With HSE06@PBE, we obtain for MoSTe (space group R3m) ((0001) biaxial strain, ε = -0.8%) a computed energy gap of 0.91 eV.
Calculations on AlB$_{2}$N$_{3}$ (space group Cm) ([001] axis strained by +2%, remaining dimensions unchanged) with GW (G₀W₀@PBE) yield a computed energy gap of 4.10 eV.
With r²SCAN, we obtain for Si$_{5}$C$_{3}$Ge$_{2}$ (space group R3m) a computed energy gap of 0.00 eV.
With GGA-PBEsol, we obtain for a sheet of GeSe (+3% biaxial strain in its plane) a computed energy gap of 1.10 eV.
With HSE03, we obtain for La2ScAlO6 (space group R-3) (on the lattice of Y2ScAlO6) a computed energy gap of 5.97 eV.
Calculations on ZnCdSeTe (space group R3m) ((0001) biaxial strain, ε = +0.8%) with HSE06@PBE yield a computed energy gap of 1.37 eV.
Calculations on TiHf$_{2}$O$_{6}$ (space group P-3m1) (at 10 GPa) with GGA-PBE yield a computed energy gap of 2.04 eV.
With GGA-PBEsol, we obtain for Sn2WMoSe8 (space group Imm2) a computed energy gap of 0.00 eV.
With AM05, we obtain for a sheet of aluminium oxychloride (AlOCl) (lattice fixed to that of VOCl) a computed energy gap of 5.23 eV.
Calculations on strontium stannate (SrSnO$_{3}$) (space group Pm-3m) (at 20 GPa) with GLLB-SC yield a computed energy gap of 5.17 eV. In experiments on SrSnO3 (perovskite, Pnma) at ambient pressure, the optical gap is 4.06 eV.
Calculations on ZrTiGe4O12 (space group C2) (+2.4% shear strain between [001] and [010]) with GGA-PBE yield a computed energy gap of 3.26 eV.
Calculations on HfZrPb$_{2}$O$_{6}$ (space group P4/mmm) (lattice fixed to that of Pb$_{2}$ZrTiO$_{6}$) with GGA-PBEsol yield a computed energy gap of 2.31 eV.